Task: estimate the r2SCAN+U result for HfVO$_4$ (hafnium vanadium oxide) [#12].
Answer: mean electron mass 7.70 electron masses

Q: What does r2SCAN+rVV10 give for Tl2NdPmSe4 [P2/m]?
A: The hole mass (normal to the ab plane) is 0.19 m_e, the hole mass (along a) is 0.38 m_e and the hole mass (along b) is 0.39 m_e.

Task: estimate the r2SCAN+rVV10 result for TlAg$_2$InSe$_4$ (thallium silver indium selenide) [#82].
Answer: band centre from the Fermi level (filled shells, In 5s) -6.34 eV, electrons per atom (filled shells, In 5p) 1.6, electrons per atom (filled shells, Se 4p) 4.6 and band centre from the Fermi level (filled shells, Se 4p) -2.82 eV

Q: What does r2SCAN+rVV10 give for CeSeCl [#14]?
A: The energy of formation is -2.42 eV per atom.

Task: estimate the r2SCAN result for WNi$_5$Ir$_4$ intermetallic [#2].
Answer: energy of formation -0.05 eV per atom

Task: estimate the r2SCAN result for Mn3SnC [Pm-3m].
Answer: interband ε2 (3 eV) 14 and interband ε2 (5 eV) 8.7

Task: estimate the r2SCAN+rVV10 shifted to the HSE06 gap result for C$_{15}$H$_{15}$N$_3$O$_5$S [#2].
Answer: onset of direct absorption at 1 per μm 4.76 eV, calculated onset above band gap 0.04 eV, onset of direct absorption at 10 per μm 4.76 eV, direct absorption at 589 nm 0.00 per μm and efficiency of an ideal solar cell 0.5 μm thick by direct absorption 0.0 %

Task: estimate the r2SCAN result for Ba$_6$PdPt$_2$Au intermetallic [#146].
Answer: bulk modulus 25 GPa

Task: estimate the r2SCAN result for Zr$_3$Ru$_2$Cu intermetallic [#123].
Answer: unscreened plasma energy of free electrons 4.03 eV, least unscreened plasma energy over polarisations 2.97 eV, lowest plasmon 12.53 eV, plasmonic quality −ε1/ε2 at 633 nm 0.04, sunlight absorbed by an opaque piece 43 % and daylight through a 10 nm film 23 %

Task: estimate the r2SCAN result for Ba2RhPdZn6 [Fm-3m].
Answer: absorption of a small sphere in water (400 to 700 nm) 14 μm²/μm³ and absorption of a small sphere in water (700 to 1350 nm) 11 μm²/μm³

Task: estimate the r2SCAN result for La$_4$N$_3$S [#166].
Answer: energy of formation -1.78 eV per atom

Q: What does r2SCAN give for Ba3Ag4Al7 [C2/m]?
A: The unscreened plasma energy of free electrons is 3.05 eV, the least unscreened plasma energy over polarisations is 2.12 eV, the lowest plasmon is 10.60 eV, the plasmonic quality −ε1/ε2 at 633 nm is 0.14, the sunlight absorbed by an opaque piece is 39 % and the daylight through a 10 nm film is 24 %.

Q: What does r2SCAN give for Ti4Co3Cu [Pmmm]?
A: The elastic constant (C11) is 238 GPa, the elastic constant (C12) is 107 GPa, the elastic constant (C13) is 106 GPa, the elastic constant (C22) is 265 GPa, the elastic constant (C23) is 83.7 GPa and the elastic constant (C33) is 269 GPa.

Q: What does r2SCAN give for Ba(BrO$_3$)$_2$·H$_2$O [#15]?
A: The shear modulus is 13.3 GPa, the Young's modulus is 35.5 GPa, the Poisson ratio is 0.33, the density is 3.95 g/cm³, the hydrostatic bulk modulus is 33.8 GPa and the universal anisotropy index is 1.7.
Experimentally, Ba(BrO3)2·H2O (C2/c) has a density of 3.99 g/cm³ (291 K).

Task: estimate the r2SCAN result for Dy3NiGaS7 [P63].
Answer: largest spin moment within a sphere without 4f moments 1.36 μB, mean spin splitting in the top 1 eV of filled states 0.025 eV, mean spin splitting in the bottom 1 eV of empty states 0.012 eV and best other order less best altermagnet -0.1 meV per magnetic atom

Task: estimate the r2SCAN result for LaPt$_2$O$_4$ (lanthanum platinum oxide) [#88].
Answer: resistivity times mean free path along worst axis 122 ×10⁻¹⁶ Ω m²

Task: estimate the r2SCAN result for SrPtSn intermetallic [#12].
Answer: absorption of a small sphere in water (400 to 700 nm) 26 μm²/μm³ and absorption of a small sphere in water (700 to 1350 nm) 6.4 μm²/μm³

Q: What does r2SCAN give for CrPd5Pt2 [Pbam]?
A: The states at Fermi level with spin-orbit coupling is 1.27 per eV per atom.

Q: What does r2SCAN give for LaZrZn$_{17}$ intermetallic [#160]?
A: The elastic constant (C11) is 185 GPa, the elastic constant (C12) is 61.0 GPa, the elastic constant (C13) is 49.8 GPa, the elastic constant (C33) is 197 GPa, the elastic constant (C44) is 63.7 GPa and the elastic constant (C14) is -0.7 GPa.

Q: What does r2SCAN give for Ca$_2$Ru$_3$Ir$_2$B$_4$ (calcium ruthenium iridium boride) [#69]?
A: The reflectance (450 nm) is 37 %, the reflectance (550 nm) is 37 %, the reflectance (633 nm) is 47 % and the reflectance (650 nm) is 49 %.

Task: estimate the r2SCAN result for NaAg$_2$GaF$_6$ (sodium silver gallium fluoride) [#14].
Answer: energy of formation -2.28 eV per atom

Q: What does r2SCAN give for V$_5$W$_4$Pd intermetallic [#123]?
A: The net spin moment (with spin-orbit coupling) is 1.64 μB per formula unit.

Task: estimate the r2SCAN result for HfZrRh4Zn2 [P4/mmm].
Answer: absorption of a small sphere in water (400 to 700 nm) 15 μm²/μm³ and absorption of a small sphere in water (700 to 1350 nm) 4.3 μm²/μm³

Task: estimate the r2SCAN result for Sc$_3$Zr$_4$TaN$_8$ (scandium zirconium tantalum nitride) [#166].
Answer: absorption of a small sphere in water (400 to 700 nm) 55 μm²/μm³ and absorption of a small sphere in water (700 to 1350 nm) 1.4 μm²/μm³

Q: What does r2SCAN give for Rb$_4$Mo$_5$O$_{15}$(SeO$_3$)$_2$·2H$_2$O [#5]?
A: The nearest neighbours (H–O) is 0.97 Å, the nearest neighbours (Se–O) is 1.67 Å, the nearest neighbours (Mo–O) is 1.70 Å and the nearest neighbours (Rb–O) is 2.85 Å.

Task: estimate the r2SCAN result for RbCd(CO3)F [P-6c2].
Answer: distance to the next valence band 0.00 eV

Task: estimate the r2SCAN result for Y$_2$Pt$_3$AuSn$_4$ intermetallic [#115].
Answer: calculated band gap with spin-orbit coupling 0.00 eV

Q: What does r2SCAN+rVV10 give for SrCuCrTe$_3$ (strontium copper chromium telluride) [#63]?
A: The net moment is 0.51 μB per atom.

Task: estimate the r2SCAN result for Sc$_2$ZrGa$_4$ intermetallic [#71].
Answer: bulk modulus 93 GPa

Q: What does r2SCAN+rVV10 give for NaSbTe$_2$ [#166]?
A: The field gradient Vzz (Na) is -0.157 ×10²¹ V/m², the field gradient's asymmetry (Na) is 0.00, the quadrupole coupling size (Na) is 0.395 MHz, the highest NQR line (Na) is 0.198 MHz, the field gradient Vzz (Sb) is 1.72 ×10²¹ V/m² and the field gradient's asymmetry (Sb) is 0.00.

Q: What does r2SCAN+rVV10 give for C$_{12}$H$_{16}$ClN [#4]?
A: The field gradient Vzz (N) is 3.15 ×10²¹ V/m², the field gradient's asymmetry (N) is 0.78, the quadrupole coupling size (N) is 1.56 MHz, the highest NQR line (N) is 1.47 MHz, the field gradient Vzz (Cl) is -2.73 ×10²¹ V/m² and the field gradient's asymmetry (Cl) is 0.42.

Task: estimate the r2SCAN result for RbZn$_2$(HPO$_4$)(PO$_4$) [#2].
Answer: elastic constant (C45) 0.4 GPa, elastic constant (C46) -2.1 GPa and elastic constant (C56) 1.8 GPa